DFT results

[PET-OMat-S (machine-learned potential)] PbGe3Se6 (Pm) (remark: doubtful: it includes the strain energy of another functional's geometry): enthalpy of formation = -0.19 eV per atom
[TPSS] Cd3InGaO6 (R3m) (remark: doubtful: it includes the strain energy of another functional's geometry): enthalpy of formation = -1.32 eV per atom
[HSE06] MgGaAlS3Te (P1): enthalpy of formation = -1.02 eV per atom
[SevenNet-l3i5 (machine-learned potential)] In4GeS3 (Pmmn) (remark: doubtful: it relaxed to a cell whose proportions differ from the given one's by over 8%): enthalpy of formation = -0.32 eV per atom
[PET-MAD-S 1.6 (machine-learned potential)] W2Pt2AgAu (Imma): enthalpy of formation = -0.07 eV per atom
[MS-PBEl] Au2CuAgIn4Te8 (Amm2): enthalpy of formation = -0.25 eV per atom
[r²SCAN+SOC] HfCuGa (P-62m): enthalpy of formation = -0.43 eV per atom
[MACE-MPA-0 (machine-learned potential)] Li4TaNbV2S8 (Imm2): enthalpy of formation = -1.18 eV per atom
[PET-MAD-S 1.6 (machine-learned potential)] IrPtSn4 (P4/mmm): enthalpy of formation = -0.38 eV per atom
[HSE06] CoCuSn6 (R-3) (remark: doubtful: it includes the strain energy of another functional's geometry): enthalpy of formation = 0.19 eV per atom
[r²SCAN] SrTiIr (P4/nmm): enthalpy of formation = -0.60 eV per atom
[BEEF-vdW] ScFeIrRh (F-43m) (remark: doubtful: it includes the strain energy of another functional's geometry): enthalpy of formation = -0.48 eV per atom